A Zn atom (in C2H5Zn; bonded to C, and to 2 N of the surface) of the adsorbed product of the step N-H* + ZnEt2 → N-ZnEt* + C2H6 on AlN(101̄0) with coadsorbed NH₂ and H, one on each first-layer Al and N atom, respectively (surface concentration Γ = 1.08 nm⁻²) was studied in PBEsol ΔSCF on r2SCAN+rVV10 geometries (remark: not checked against measurements; the product may have lower forms), where its Zn 2p3/2 CLS relative to Zn with 2 C neighbors in gaseous Zn(C2H5)2 equals -2.39 eV.
Rh on Zr's site in ZrSiO4 in I41/amd (with the pure elements as reservoirs) was studied in rev-vdW-DF2 with HSE06 band edges (remark: not checked against measurements), where its formation energy (EF = Eg/2) equals 10.77 eV and its q minimizing the formation energy E_f(q) at EF = Eg/2 above the VBM equals -1 e.
A C atom (in CO; bonded to O, and to 4 Ta of the surface) of the adsorbed product of the step Mo(CO)6 → Mo(CO)5* + CO* on uncovered (110) face of tantalum (surface concentration Γ = 0.81 nm⁻²) was studied in r2SCAN+rVV10 (remark: the product may have lower forms), where its bonded C–O distance equals 1.36 angstrom, its smallest r(C–Ta) to a substrate atom equals 2.03 angstrom, its longest adsorbate–surface C–Ta bond equals 2.45 angstrom and its vertical position with respect to the top non-H surface atom prior to adsorption equals 1.1 angstrom.
Within RPBE//rev-vdW-DF2, scission of surface-bound OCCHCO into surface-bound CHCO and CO on Rh(100) (remark: not checked against measurements) is found to have an energy of reaction with all species adsorbed separately of -1.18 eV.
The recoil ejection of H from the surface of reconstructed OH-terminated a-InGaZnO₄ surface (outward normal impulse on an outermost hydrogen atom bound to 1 surface oxygen atom, recoil energy 6.049 eV, one trajectory in a 1.16 nm² simulation cell at 0 K) was studied in r2SCAN molecular dynamics (remark: a learned potential made the glass), where its attractive force drawing H back to the surface after 1.67 fs equals 5.28 eV/Å, its attractive force drawing H back to the surface after 3.85 fs equals 4.33 eV/Å, its attractive force drawing H back to the surface after 7.53 fs equals 1.49 eV/Å and its attractive force drawing H back to the surface after 15.1 fs equals 0.15 eV/Å.
Within RPBE-D3//r2SCAN+rVV10, H-capped diamond(111) (one H on every first-layer C) with adsorbed NH₂ (coverage 1.14 per nm², reacted: NH3 (with H from the surface, unbound)) (remark: not checked against measurements; other products may be lower) is found to have a reactive adsorption energy from the gas (negative if exothermic) of -0.63 eV.
Within r2SCAN meta-GGA, Mg_Si at the Si core of the 30° Shockley partial dislocation in silicon carbide in F4̄3m, no. 216 (Burgers vector 1/6⟨112⟩, line along ⟨110⟩, glide plane (111), core structure: glide set, with its core atoms paired along the line, one defect per 12.3 Å of line) (remark: this method missed its lab check in Si) is found to have a dislocation binding energy with the Fermi level at the middle of the band gap, positive if attractive, defect charge -1 in the bulk and 0 at the dislocation core of 2.34 eV, a binding energy to the dislocation in charge state 0 (positive = attractive) of 2.67 eV and a binding energy to the dislocation in charge state -2 (positive = attractive) of 0.94 eV.
Sc(CH₃O)₂Br + CH₃OH → Sc(CH₃O)₃ + HBr (gas-phase protonolysis) was studied in collision-limit rate theory on ωB97M-V//ωB97X-D3(BJ) (remark: this method missed its lab check on rates; no saddle was found, and the real rate may be far lower), where its log10 per-collision reaction probability (upper bound, 100 °C, high-pressure limit) equals -7.3, its log10 per-collision reaction probability (upper bound, 200 °C, high-pressure limit) equals -5.9, its log10 per-collision reaction probability (upper bound, 300 °C, high-pressure limit) equals -5.0 and its log10 per-collision reaction probability (upper bound, 400 °C, high-pressure limit) equals -4.3.
the reaction AlH(CH3)2* → Al(CH3)2* + H* on Al/Ir-terminated IrAl(110) precovered with 15.6 Ir per nm² (1.02 nm² cell) was studied in optB88-vdW//rev-vdW-DF2 (remark: this method puts whole depositions too far uphill; a bond is so stretched that an adsorbate may be little more than its pieces; a pose with a barely broken bond is lower; an adsorbed state may be short-lived; it may split as it lands), where its energy of reaction with all species adsorbed separately equals -0.09 eV.
the conversion of surface-bound Al(CH₃)₃ and NiCl₂ into surface-bound Al(CH₃)₃Cl and NiCl on Ni(111) was studied in r2SCAN+rVV10//rev-vdW-DF2 (remark: this method puts whole depositions too far uphill; a bond is so stretched that an adsorbate may be little more than its pieces), where its energy of reaction with all species adsorbed separately equals 0.12 eV.
Ge-H cleavage, Ge(GeH₃)₃-H cluster for Ge, OH⁻ with N(CH₃)₄⁺, aqueous (3 more waters included explicitly, 1 mol dm⁻³ etchant with its components already associated, proceeds directly with no adduct) was studied in PBE0-D3(BJ)/SMD//B3LYP-D4 (remark: this method missed its lab check; ωB97M-V's barriers for Ge and SiGe are far above those from measured etch rates), where its Gibbs free energy of activation ΔG‡ at 25 °C for the greatest climb from the reactants or any previously reached minimum equals 112.4 kJ/mol and its base-10 logarithm of the per-bond Eyring rate in s⁻¹ at 25 °C and a pre-associated etchant concentration of 1 mol L⁻¹ equals -6.9.
Hf impurity in palladium silicide in P6̄2m, no. 189 (element-rich limits at μi = μi(pure element) or where a vacancy formation energy reaches zero, other compounds neglected) was studied in optB86b-vdW on r2SCAN geometries (remark: the same calculation in r2SCAN missed its lab check; this route is in doubt), where its Q (V_Pd mechanism, equilibrium, Pd-rich, from the most stable site) equals 4.52 eV and its equilibrium activation energy for diffusion by the Pd vacancy mechanism, relative to its most stable site (Si-rich limit) equals 1.92 eV.
Within collision-limit rate theory on CCSD(T)//ωB97X-D3(BJ), gas-phase protolytic ligand exchange between YCl₃ and (CH₃)₂NNH₂ forming Y(CH₃N(CH₃)NH)Cl₂ and HCl (remark: the same calculation in ωB97M-V missed its lab check on rates; no saddle was found, and the real rate may be far lower; the pair may be trapped as a complex) is found to have a log10 rate constant (upper bound, cm3 molecule-1 s-1, 100 °C, high-P limit) of -14.7, a log10 rate constant (upper bound, cm3 molecule-1 s-1, 200 °C, high-P limit) of -13.8, a log10 rate constant (upper bound, cm3 molecule-1 s-1, 300 °C, high-P limit) of -13.2 and a log10 rate constant (upper bound, cm3 molecule-1 s-1, 400 °C, high-P limit) of -12.8.
gaseous SnCl3(dmae) (name: trichloro(2-dimethylaminoethoxo)tin) was studied in G0W0@ωB97X-D3(BJ)//ωB97X-D3(BJ) (remark: not checked against measurements), where its vertical ionization energy from occupied level 8 (counted from the HOMO, degenerate levels as one) equals 12.9 eV, its vertical ionization energy from occupied level 9 (counted from the HOMO, degenerate levels as one) equals 13.3 eV, its vertical ionization energy from occupied level 10 (counted from the HOMO, degenerate levels as one) equals 13.9 eV, its vertical ionization energy from occupied level 11 (counted from the HOMO, degenerate levels as one) equals 14.0 eV, its vertical ionization energy from occupied level 12 (counted from the HOMO, degenerate levels as one) equals 14.4 eV and its vertical ionization energy from occupied level 13 (counted from the HOMO, degenerate levels as one) equals 14.7 eV.
Within r2SCAN+rVV10, a free-standing (110) film of 8 cation layers cut from monoclinic (P21/c) Hf0.5Zr0.5O2 (Hf and Zr in alternate planes, with 1 × (3 O replaced by 2 N) on each face per 38 Å² cell) (remark: not checked against measurements) is found to have a surface stress along the 5.27 Å cell edge (tensile positive) of -1.71 N/m, a surface stress in the in-plane direction orthogonal to the 5.27 Å edge of the surface cell (positive values tensile) of 3.81 N/m and an absolute off-diagonal component of the surface stress tensor, with one axis along the 5.27 Å cell edge of 0.56 N/m.
Within r2SCAN-D4/SMD//B3LYP-D4, OH⁻-mediated Mo–O bond scission in the MoO₃ model cluster MoO₂(OH)-OMoO₂OH in water (6 additional explicit water molecules, 1 M etchant, hydrolysis) (remark: this method missed its lab check; the change with temperature is unreliable; the metal has fewer neighbors than in many solids, so may react far more easily than its film; the metal may hold too few waters; ωB97M-V's barriers on metals are below measured ones; forms with a further bridge, which can be much lower, were left out) is found to have a log10 of the Eyring rate constant per bond (s⁻¹) at 80 °C and 1 M etchant of 8.6.
the Pt(CH₂CHCH₂)₂* + H* → Pt(CH₂CHCH₂)* + CH₃CHCH₂* step on the (111) surface of Pt was studied in rev-vdW-DF2 (remark: this method puts whole depositions too far uphill), where its energy of reaction with all species adsorbed separately equals -0.08 eV.
The reaction O-Ru(C5H5)* + O3 → O-Ru(C5H5O3)* (oxidant's insertion; following O-H* + RuCp2 → O-Ru(C5H5)* + CpH; the grafted Ru is bonded to one O and one OH of the surface) on SiO₂(101) surface (α-cristobalite) bearing 4.9 OH/nm² as single silanols (1.63 nm² simulation cell) was studied in r2SCAN+rVV10 (remark: not checked against measurements), where its energy change on going from the separated reactants to the product equals -1.42 eV.
Cd at the Ge position (Cd_Ge) in α-quartz germanium dioxide was studied in DD-RSH-CAM (remark: a charge may not be stable), where its no-phonon line energy for electron trapping by the defect in charge state 0 equals 4.19 eV, its lattice reorganization energy λ (e⁻ capture, initial q = 0) equals 1.49 eV, its average phonon energy ⟨ħω⟩ for electron trapping at a defect of charge 0 equals 62 meV, its Huang–Rhys factor (lower bound) for electron capture in the 0 charge state equals 23.9, its classical nonradiative multiphonon (NMP) barrier for electron capture in charge state 0 equals 1.22 eV and its PL peak position for radiative electron capture by the 0 charge state equals 2.70 eV.
Within PBEsol on HSE06 geometries, Sr at the Hf position complexed with Ta at the Hf position (Sr_Hf–Ta_Hf) in monoclinic hafnium oxide (charge 0, spin 1/2, about C1 symmetry, nucleus: Hf with 7 O at 2.03 to 2.23 Å, 3.09 Å from the atom with the most spin) (remark: the isotropic part lacks core polarization) is found to have an isotropic hyperfine coupling constant of ¹⁷⁷Hf of -7.02 MHz and an axial part (A∥ − A_iso)/2 of the ¹⁷⁷Hf hyperfine tensor of -0.28 MHz.
A C atom (in a molecule with no bond to the surface; bonded to 2 F and 2 C; one of 4 alike) of intact adsorbed octafluorocyclobutane on amorphous Al₂O₃ surface at a coverage of 7.2 OH per nm² (surface concentration Γ = 0.90 nm⁻²) was studied in r2SCAN ΔSCF on r2SCAN+rVV10 geometries (remark: its lab check passed, but had no case like this; one small patch, and a learned potential made the glass; the surface is metastable, as it has a lower form; a bond of the surface opens), where its C 1s BE (vs. E_vac of the adsorbate-free surface, one-point calibration to experiment) equals 296.20 eV.
Within ωB97M-V//ωB97X-D3(BJ), the gas-phase abstraction Rh(EtCp)(cod) + OH → Rh(cyclo[C(CH2CH2)CHCHCHCH])(cod) + H2O (cod: 1,5-cyclooctadiene) (remark: this method missed its lab check on activation energies) is found to have a doublet TS enthalpy relative to isolated reactants (T = 298 K) of 3.9 kJ/mol.
Within DFT (PBEsol), rhenium cluster (n = 4) on a bare TaC(100) substrate (unreacted on the surface) (remark: the same calculation in r2SCAN+rVV10 missed its lab check) is found to have a heaped or upright minus flat-lying energy difference of 3.46 eV.
The 12 O atoms (those within 4 Å of the defect) at an O vacancy holding one H (charge +1; as H on metal; the missing O was bonded to 3 In and 1 Ga; nearest metals In at 2.0 Å, In at 2.4 Å, Ga at 2.5 Å, In at 2.6 Å and In at 2.8 Å) in amorphous indium gallium oxide with an atomic In:Ga ratio of 3:1 was studied in r2SCAN meta-GGA (remark: not checked against measurements; a learned potential made the glass; includes a lasting rearrangement of the glass; without the cell's charged background, about 0.2 eV higher per unit of positive charge), where its mean O 1s binding energy shift in the initial-state approximation, relative to the same atoms without the defect equals 0.03 eV.
An O atom (bonded to 1 In and 2 Ga; 3.91 Å from the defect) at interstitial H (charge +1; as a hydroxyl; nearest metals Zn at 2.3 Å, Ga at 2.6 Å, In at 2.6 Å, In at 2.7 Å and Ga at 2.9 Å) in amorphous In-Ga-Zn oxide (In:Ga:Zn = 2:3:1) was studied in r2SCAN meta-GGA (remark: not checked against measurements; a learned potential made the glass; without the cell's charged background, about 0.2 eV higher per unit of positive charge; with the core hole its sign may differ), where its initial-state oxygen 1s core-electron binding energy minus its mean value in the film without defects equals 0.45 eV and its initial-state O 1s core-level shift (CLS) from the same atom's binding energy in the pristine structure equals 0.06 eV.
Within rev-vdW-DF2, Al(N(CH₃)₂)2Cl* on D0₂₃-ZrAl₃(110) (Al-terminated) (remark: this method missed its lab check on binding energies) is found to have a free energy of adsorption with harmonic vibrational contributions at 200 °C and 10 Pa of -1.42 eV, a free energy of adsorption with harmonic vibrational contributions at 300 °C and 10 Pa of -1.11 eV and a free energy of adsorption with harmonic vibrational contributions at 400 °C and 10 Pa of -0.79 eV.
Within r2SCAN+rVV10, the reaction P=O + H2 → P(H)-OH of one molecule with one P=O bond in BPSG dielectric containing three boron and two phosphorus atoms per 14 silicon atoms (represented by Si₂₈B₆P₄O₇₅) (at one 1.45 Å bond picked as typical, with the attacked P bonded to O at 1.45, O at 1.57, O at 1.57 and O at 1.58 Å, and the double bond's O to 1 P, with the molecule beside it, before it reacts) (remark: the glass is a bond-switching model) is found to have a net charge on the attacked P by Bader partitioning of 3.77 e, a net charge of the double-bond O atom (Bader partitioning) of -1.46 e, an atoms-in-molecules (AIM) net charge of the molecule's attacking hydrogen of -0.04 e and a net Bader charge on the transferring H of 0.04 e.
Within RPBE ΔSCF on r2SCAN+rVV10 geometries, a C atom (bonded to O and Cr, and to 3 Ru of the surface; one of 3 alike) of intact adsorbed Cr(CO)6 on Ru(0001) surface with a 1/4 ML p(2×2) oxygen adlayer in hcp hollow sites (surface concentration Γ = 0.99 nm⁻²) (remark: its lab check passed, but had no case like this; at best metastable, as a reacted form is lower) is found to have a C 1s core-level binding energy relative to EF (calibrated against one experimental peak) of 285.37 eV.
Ge–Ge bond scission by HF₂⁻ in water for the germanium model cluster GeH₂(GeH₃)–GeH₃ (2 additional explicit water molecules, 1 M etchant, direct pathway without adduct formation) was studied in ωB97M-V/SMD//B3LYP-D4 (remark: this method missed its lab check; the change with temperature is unreliable; a lower path may exist; ωB97M-V's barriers for Ge and SiGe are far above those from measured etch rates), where its Gibbs free energy of activation ΔG‡ at 80 °C for the greatest climb from the reactants or any previously reached minimum equals 153.8 kJ/mol and its log10 of the Eyring rate constant per bond (s⁻¹) at 80 °C and 1 M etchant equals -9.9.
An O atom (of a hydroxyl; neighbours Zn at 2.05 Å (which has 4 O), In at 2.20 Å (6 O), In at 2.50 Å (6 O); H at 0.970 Å; 0.97 Å from the defect) at interstitial H (charge +1; as a hydroxyl; nearest metals Zn at 2.4 Å, In at 2.5 Å, Zn at 2.7 Å, In at 2.7 Å and Ga at 3.0 Å) in amorphous phase of In-Ga-Zn-O with 2:1:3 cation stoichiometry (broadening = 1 eV, energy calibrated to expt. ZnO peak) was studied in LAK with a full core hole on r2SCAN geometries (remark: not checked against measurements; a learned potential made the glass; includes a lasting rearrangement of the glass), where its oxygen K-edge photoabsorption cross section at peak 1 of 2 equals 1.39 Mb and its O K-edge XANES peak height (absolute cross section, 2nd of 2 peaks) equals 0.74 Mb.
Within PBEsol + non-self-consistent spin-orbit coupling on rescaled r2SCAN geometries, a suspended 1.15 nm diameter [100]-oriented nanowire of Al₃Hf in I4/mmm, no. 139 (D022, Al₁₈Hf₆ per repeat unit (24 atoms), T = 300 K, conduction along the nanowire axis) (remark: not checked against measurements; partly reconstructed from the ideal cut) is found to have a ballistic Landauer conductance at μ − EF = -0.2 eV of 3.73 G₀, a ballistic Landauer conductance at μ − EF = -0.1 eV of 3.99 G₀, a ballistic Landauer conductance at μ − EF = +0.1 eV of 5.90 G₀ and a ballistic Landauer conductance at μ − EF = +0.2 eV of 4.26 G₀.
A Zn atom (bonded to 4 O; to 5 O without the defect; 2.33 Å from the defect) at an O vacancy holding one H (charge +1; as H on metal; the missing O was bonded to 2 In and 2 Zn; nearest metals Zn at 1.9 Å, In at 2.0 Å, Zn at 2.3 Å, In at 2.4 Å and Zn at 3.3 Å) in amorphous In-Zn oxide (In:Zn = 1:2) was studied in r2SCAN meta-GGA (remark: such values missed their lab check; a learned potential made the glass), where its ⁶⁷Zn quadrupole coupling C_Q (eQV_zz/h) equals 20.0 MHz and its asymmetry ηQ of the quadrupole coupling tensor equals 0.36.